* RbCaAsO₄ [Cmcm, orthorhombic]: r²SCAN atomic volume 15.8 Å³/atom
* TlMn₃GaO₈ [R-3m, rhombohedral]: r2SCAN+rVV10 rigidity modulus 34 GPa, Young modulus 88 GPa
* K₃TeO₃F₃ [R3, rhombohedral]: r2SCAN+rVV10 ρ_calc 3.48 g cm⁻³, energy relative to competing phases 6 meV atom⁻¹, E_coh per atom 3.84 eV per atom
* CsNa2BP2 [I4/mmm]: an optimally tuned hybrid (PBE-based) tuned short-range exact-exchange mixing parameter 28.8 %, spread of the WF selected for tuning 3.31 Å²
* potassium trifluoroberyllate (KBeF₃) [Pnma, orthorhombic]: r2SCAN+rVV10 ΔEf -3.41 eV per atom
* EuRe₂B₆ [Immm, orthorhombic]: GGA-PBE rigidity modulus 147 GPa, Young modulus 368 GPa
* YNiPt2 [R-3m]: r²SCAN ρ_calc 13.14 g cm⁻³, energy relative to competing phases 42 meV atom⁻¹, E_coh per atom 5.90 eV per atom, total DOS at the Fermi energy 0.65 per eV per atom
* tellurium dioxide (TeO₂) [P2₁/c, monoclinic]: r²SCAN net spin moment 0.00 μB/atom
* LiSc₂Cl₆ [P4₂/mnm, tetragonal]: r²SCAN ρ_calc 2.52 g cm⁻³, energy relative to competing phases 11 meV atom⁻¹, E_coh per atom 4.21 eV per atom
* Rb₂CuP [Cmcm, orthorhombic], gap: HSE06, wavelength: 589, thickness: 500: r2SCAN+rVV10 calculated Kane parameter Ep for the transition across the lowest direct bandgap 0.30 eV
* CsSbP₂O₇ [P1, triclinic]: r²SCAN net spin moment 0.00 μB/atom
* Np₂C [R-3m, rhombohedral]: r2SCAN+rVV10 net spin moment 0.00 μB/atom
* Re₂SiN₃ [P-3m1, trigonal]: r²SCAN ρ_calc 11.51 g cm⁻³, energy relative to competing phases 235 meV atom⁻¹, E_coh per atom 6.00 eV per atom, total DOS at the Fermi energy 0.66 per eV per atom
* CsTa(PO₄)₂ [P-3, trigonal]: r²SCAN atomic volume 16.8 Å³/atom
* cubic Sc2O3 [Ia-3]: r²SCAN net spin moment 0.00 μB/atom
* YMg₂Al [Cmcm, orthorhombic]: GGA-PBE ΔEf -0.18 eV per atom